First-principles data

TcIr3 (space group P63/mmc); G₀W₀@r²SCAN; excited-electron lifetime at 2 eV from one-shot GW 3.5 fs; inelastic mean free path (IMFP) of 2 eV electrons from G₀W₀ 2.6 nm; inelastic mean free path (IMFP) of 5 eV electrons from G₀W₀ 1.8 nm; G0W0 quasiparticle lifetime of holes 2 eV below the Fermi level 8.4 fs; inelastic mean free path (IMFP) of 2 eV holes from G₀W₀ 3.4 nm
BaGa (space group R-3m); G₀W₀@r²SCAN; excited-electron lifetime at 2 eV from one-shot GW 2.28 fs; inelastic mean free path (IMFP) of 2 eV electrons from G₀W₀ 1.0 nm; inelastic mean free path (IMFP) of 5 eV electrons from G₀W₀ 0.5 nm; G0W0 quasiparticle lifetime of holes 2 eV below the Fermi level 1.7 fs; inelastic mean free path (IMFP) of 2 eV holes from G₀W₀ 0.9 nm
ScHf3N4 (space group Pm-3m); G₀W₀@r²SCAN; excited-electron lifetime at 2 eV from one-shot GW 6.9 fs; inelastic mean free path (IMFP) of 2 eV electrons from G₀W₀ 6.1 nm; inelastic mean free path (IMFP) of 5 eV electrons from G₀W₀ 1.1 nm; G0W0 quasiparticle lifetime of holes 2 eV below the Fermi level 6.9 fs; inelastic mean free path (IMFP) of 2 eV holes from G₀W₀ 6.6 nm
Pd2SbTe (space group P-6m2); G₀W₀@r²SCAN; excited-electron lifetime at 2 eV from one-shot GW 6.0 fs; inelastic mean free path (IMFP) of 2 eV electrons from G₀W₀ 4.0 nm; inelastic mean free path (IMFP) of 5 eV electrons from G₀W₀ 2.1 nm; G0W0 quasiparticle lifetime of holes 2 eV below the Fermi level 8.4 fs; inelastic mean free path (IMFP) of 2 eV holes from G₀W₀ 3.4 nm
Fe3Al2Si4 (space group Cmcm); G₀W₀@r²SCAN; excited-electron lifetime at 2 eV from one-shot GW 9.5 fs; inelastic mean free path (IMFP) of 2 eV electrons from G₀W₀ 3.4 nm; inelastic mean free path (IMFP) of 5 eV electrons from G₀W₀ 1.5 nm; G0W0 quasiparticle lifetime of holes 2 eV below the Fermi level 6.9 fs; inelastic mean free path (IMFP) of 2 eV holes from G₀W₀ 0.9 nm
Ta3AlC2 (space group P63/mmc); G₀W₀@r²SCAN; excited-electron lifetime at 2 eV from one-shot GW 12.0 fs; inelastic mean free path (IMFP) of 2 eV electrons from G₀W₀ 4.7 nm; inelastic mean free path (IMFP) of 5 eV electrons from G₀W₀ 0.8 nm; G0W0 quasiparticle lifetime of holes 2 eV below the Fermi level 13.7 fs; inelastic mean free path (IMFP) of 2 eV holes from G₀W₀ 5.3 nm
CuTlAs (space group P4/nmm); G₀W₀@r²SCAN; excited-electron lifetime at 2 eV from one-shot GW 10.1 fs; inelastic mean free path (IMFP) of 2 eV electrons from G₀W₀ 7.1 nm; inelastic mean free path (IMFP) of 5 eV electrons from G₀W₀ 1.43 nm; G0W0 quasiparticle lifetime of holes 2 eV below the Fermi level 5.1 fs; inelastic mean free path (IMFP) of 2 eV holes from G₀W₀ 1.8 nm
Hf4In5Al (space group P4/m); G₀W₀@r²SCAN; excited-electron lifetime at 2 eV from one-shot GW 8.0 fs; inelastic mean free path (IMFP) of 2 eV electrons from G₀W₀ 2.9 nm; inelastic mean free path (IMFP) of 5 eV electrons from G₀W₀ 0.7 nm; G0W0 quasiparticle lifetime of holes 2 eV below the Fermi level 6.3 fs; inelastic mean free path (IMFP) of 2 eV holes from G₀W₀ 2.6 nm
Bi4Sb3Te (space group Pm); G₀W₀@r²SCAN; excited-electron lifetime at 2 eV from one-shot GW 8.7 fs; inelastic mean free path (IMFP) of 2 eV electrons from G₀W₀ 10.2 nm; inelastic mean free path (IMFP) of 5 eV electrons from G₀W₀ 2.0 nm; G0W0 quasiparticle lifetime of holes 2 eV below the Fermi level 14.7 fs; inelastic mean free path (IMFP) of 2 eV holes from G₀W₀ 13.9 nm
C49 TiSi2; G₀W₀@r²SCAN; excited-electron lifetime at 2 eV from one-shot GW 8.6 fs; inelastic mean free path (IMFP) of 2 eV electrons from G₀W₀ 2.7 nm; inelastic mean free path (IMFP) of 5 eV electrons from G₀W₀ 1.0 nm; G0W0 quasiparticle lifetime of holes 2 eV below the Fermi level 11.5 fs; inelastic mean free path (IMFP) of 2 eV holes from G₀W₀ 6.18 nm
PtCu3 (space group Pm-3m); G₀W₀@r²SCAN; excited-electron lifetime at 2 eV from one-shot GW 13.8 fs; inelastic mean free path (IMFP) of 2 eV electrons from G₀W₀ 15.1 nm; inelastic mean free path (IMFP) of 5 eV electrons from G₀W₀ 2.9 nm; G0W0 quasiparticle lifetime of holes 2 eV below the Fermi level 3.9 fs; inelastic mean free path (IMFP) of 2 eV holes from G₀W₀ 0.79 nm
LuCu4In (space group P63mc), start: r²SCAN; G₀W₀@r²SCAN; excited-electron lifetime at 2 eV from one-shot GW 12.4 fs; inelastic mean free path (IMFP) of 2 eV electrons from G₀W₀ 3.2 nm; G0W0 quasiparticle lifetime of holes 2 eV below the Fermi level 20.2 fs; inelastic mean free path (IMFP) of 2 eV holes from G₀W₀ 4.7 nm; inelastic mean free path (IMFP) of 5 eV electrons from G₀W₀ 1.47 nm
CaHf3N4 (space group P63/mmc); G₀W₀@r²SCAN; excited-electron lifetime at 2 eV from one-shot GW 6.6 fs; inelastic mean free path (IMFP) of 2 eV electrons from G₀W₀ 4.1 nm; inelastic mean free path (IMFP) of 5 eV electrons from G₀W₀ 0.8 nm; G0W0 quasiparticle lifetime of holes 2 eV below the Fermi level 4.9 fs; inelastic mean free path (IMFP) of 2 eV holes from G₀W₀ 2.38 nm
A15 Ti3Hg; G₀W₀@r²SCAN; excited-electron lifetime at 2 eV from one-shot GW 3.28 fs; inelastic mean free path (IMFP) of 2 eV electrons from G₀W₀ 0.7 nm; inelastic mean free path (IMFP) of 5 eV electrons from G₀W₀ 0.4 nm; G0W0 quasiparticle lifetime of holes 2 eV below the Fermi level 2.3 fs; inelastic mean free path (IMFP) of 2 eV holes from G₀W₀ 0.8 nm
ScRh2Sn2 (space group P4/nmm), start: r²SCAN; G₀W₀@r²SCAN; excited-electron lifetime at 2 eV from one-shot GW 2.86 fs; inelastic mean free path (IMFP) of 2 eV electrons from G₀W₀ 0.4 nm; G0W0 quasiparticle lifetime of holes 2 eV below the Fermi level 5.5 fs; inelastic mean free path (IMFP) of 2 eV holes from G₀W₀ 0.9 nm; inelastic mean free path (IMFP) of 5 eV electrons from G₀W₀ 0.8 nm
Y2AsS (space group R-3m); G₀W₀@r²SCAN; excited-electron lifetime at 2 eV from one-shot GW 6.1 fs; inelastic mean free path (IMFP) of 2 eV electrons from G₀W₀ 4.0 nm; inelastic mean free path (IMFP) of 5 eV electrons from G₀W₀ 1.0 nm; G0W0 quasiparticle lifetime of holes 2 eV below the Fermi level 26.2 fs; inelastic mean free path (IMFP) of 2 eV holes from G₀W₀ 9.0 nm
Ag3GeS4 (space group I-42m); G₀W₀@r²SCAN; excited-electron lifetime at 2 eV from one-shot GW 10.8 fs; inelastic mean free path (IMFP) of 2 eV electrons from G₀W₀ 3.6 nm; inelastic mean free path (IMFP) of 5 eV electrons from G₀W₀ 0.8 nm; G0W0 quasiparticle lifetime of holes 2 eV below the Fermi level 1.1 fs; inelastic mean free path (IMFP) of 2 eV holes from G₀W₀ 0.3 nm
Ti3TaC4 (space group Pm-3m); G₀W₀@r²SCAN; excited-electron lifetime at 2 eV from one-shot GW 10.3 fs; inelastic mean free path (IMFP) of 2 eV electrons from G₀W₀ 4.5 nm; inelastic mean free path (IMFP) of 5 eV electrons from G₀W₀ 1.5 nm; G0W0 quasiparticle lifetime of holes 2 eV below the Fermi level 15.5 fs; inelastic mean free path (IMFP) of 2 eV holes from G₀W₀ 10.9 nm
Nb3B4 (space group Immm); G₀W₀@r²SCAN; excited-electron lifetime at 2 eV from one-shot GW 13.4 fs; inelastic mean free path (IMFP) of 2 eV electrons from G₀W₀ 7.3 nm; inelastic mean free path (IMFP) of 5 eV electrons from G₀W₀ 1.34 nm; G0W0 quasiparticle lifetime of holes 2 eV below the Fermi level 15.9 fs; inelastic mean free path (IMFP) of 2 eV holes from G₀W₀ 5.7 nm
Zr5Ge2Bi2 (space group Cmce); G₀W₀@r²SCAN; excited-electron lifetime at 2 eV from one-shot GW 5.7 fs; inelastic mean free path (IMFP) of 2 eV electrons from G₀W₀ 1.46 nm; inelastic mean free path (IMFP) of 5 eV electrons from G₀W₀ 0.4 nm; G0W0 quasiparticle lifetime of holes 2 eV below the Fermi level 7.1 fs; inelastic mean free path (IMFP) of 2 eV holes from G₀W₀ 1.3 nm
shandite-type Ni3In2S2; G₀W₀@r²SCAN; excited-electron lifetime at 2 eV from one-shot GW 5.2 fs; inelastic mean free path (IMFP) of 2 eV electrons from G₀W₀ 2.9 nm; inelastic mean free path (IMFP) of 5 eV electrons from G₀W₀ 1.2 nm; G0W0 quasiparticle lifetime of holes 2 eV below the Fermi level 3.4 fs; inelastic mean free path (IMFP) of 2 eV holes from G₀W₀ 0.35 nm
ZrTa2N (space group I4/mmm); G₀W₀@r²SCAN; excited-electron lifetime at 2 eV from one-shot GW 7.7 fs; inelastic mean free path (IMFP) of 2 eV electrons from G₀W₀ 4.5 nm; inelastic mean free path (IMFP) of 5 eV electrons from G₀W₀ 0.9 nm; G0W0 quasiparticle lifetime of holes 2 eV below the Fermi level 3.4 fs; inelastic mean free path (IMFP) of 2 eV holes from G₀W₀ 1.28 nm
Cu3Al (space group Pmmn); G₀W₀@r²SCAN; excited-electron lifetime at 2 eV from one-shot GW 12.4 fs; inelastic mean free path (IMFP) of 2 eV electrons from G₀W₀ 14.0 nm; inelastic mean free path (IMFP) of 5 eV electrons from G₀W₀ 3.9 nm; G0W0 quasiparticle lifetime of holes 2 eV below the Fermi level 18.2 fs; inelastic mean free path (IMFP) of 2 eV holes from G₀W₀ 5.6 nm
HfNb2C3 (space group P-3m1); G₀W₀@r²SCAN; excited-electron lifetime at 2 eV from one-shot GW 7.8 fs; inelastic mean free path (IMFP) of 2 eV electrons from G₀W₀ 3.8 nm; inelastic mean free path (IMFP) of 5 eV electrons from G₀W₀ 1.6 nm; G0W0 quasiparticle lifetime of holes 2 eV below the Fermi level 12.9 fs; inelastic mean free path (IMFP) of 2 eV holes from G₀W₀ 9.7 nm
Pt3Cd2 (space group R32); G₀W₀@r²SCAN; excited-electron lifetime at 2 eV from one-shot GW 6.6 fs; inelastic mean free path (IMFP) of 2 eV electrons from G₀W₀ 6.3 nm; inelastic mean free path (IMFP) of 5 eV electrons from G₀W₀ 1.73 nm; G0W0 quasiparticle lifetime of holes 2 eV below the Fermi level 2.5 fs; inelastic mean free path (IMFP) of 2 eV holes from G₀W₀ 0.4 nm
ZrGe (space group Pm-3m); G₀W₀@r²SCAN; excited-electron lifetime at 2 eV from one-shot GW 3.9 fs; inelastic mean free path (IMFP) of 2 eV electrons from G₀W₀ 2.2 nm; inelastic mean free path (IMFP) of 5 eV electrons from G₀W₀ 0.7 nm; G0W0 quasiparticle lifetime of holes 2 eV below the Fermi level 3.4 fs; inelastic mean free path (IMFP) of 2 eV holes from G₀W₀ 2.3 nm
Pd4GaSn (space group Pmn21), start: r²SCAN; G₀W₀@r²SCAN; excited-electron lifetime at 2 eV from one-shot GW 14.0 fs; inelastic mean free path (IMFP) of 2 eV electrons from G₀W₀ 10.1 nm; G0W0 quasiparticle lifetime of holes 2 eV below the Fermi level 10.4 fs; inelastic mean free path (IMFP) of 2 eV holes from G₀W₀ 1.3 nm; inelastic mean free path (IMFP) of 5 eV electrons from G₀W₀ 2.1 nm
MgAg3Sn (space group Cmcm); G₀W₀@r²SCAN; excited-electron lifetime at 2 eV from one-shot GW 14.2 fs; inelastic mean free path (IMFP) of 2 eV electrons from G₀W₀ 13.4 nm; inelastic mean free path (IMFP) of 5 eV electrons from G₀W₀ 3.26 nm; G0W0 quasiparticle lifetime of holes 2 eV below the Fermi level 11.0 fs; inelastic mean free path (IMFP) of 2 eV holes from G₀W₀ 9.4 nm
ScPt5Al2 (space group I4/mmm); G₀W₀@r²SCAN; excited-electron lifetime at 2 eV from one-shot GW 17.0 fs; inelastic mean free path (IMFP) of 2 eV electrons from G₀W₀ 4.4 nm; inelastic mean free path (IMFP) of 5 eV electrons from G₀W₀ 1.6 nm; G0W0 quasiparticle lifetime of holes 2 eV below the Fermi level 12.0 fs; inelastic mean free path (IMFP) of 2 eV holes from G₀W₀ 3.7 nm
Rh2TiSi (space group I4/mmm); G₀W₀@r²SCAN; excited-electron lifetime at 2 eV from one-shot GW 4.8 fs; inelastic mean free path (IMFP) of 2 eV electrons from G₀W₀ 1.7 nm; inelastic mean free path (IMFP) of 5 eV electrons from G₀W₀ 1.1 nm; G0W0 quasiparticle lifetime of holes 2 eV below the Fermi level 13.2 fs; inelastic mean free path (IMFP) of 2 eV holes from G₀W₀ 4.7 nm
Ta2GaC MAX phase (space group P63/mmc); G₀W₀@r²SCAN; excited-electron lifetime at 2 eV from one-shot GW 8.8 fs; inelastic mean free path (IMFP) of 2 eV electrons from G₀W₀ 3.7 nm; inelastic mean free path (IMFP) of 5 eV electrons from G₀W₀ 0.9 nm; G0W0 quasiparticle lifetime of holes 2 eV below the Fermi level 10.3 fs; inelastic mean free path (IMFP) of 2 eV holes from G₀W₀ 4.4 nm
Hf3NbC4 (space group R-3m); G₀W₀@r²SCAN; excited-electron lifetime at 2 eV from one-shot GW 9.7 fs; inelastic mean free path (IMFP) of 2 eV electrons from G₀W₀ 5.3 nm; inelastic mean free path (IMFP) of 5 eV electrons from G₀W₀ 1.89 nm; G0W0 quasiparticle lifetime of holes 2 eV below the Fermi level 15.5 fs; inelastic mean free path (IMFP) of 2 eV holes from G₀W₀ 8.9 nm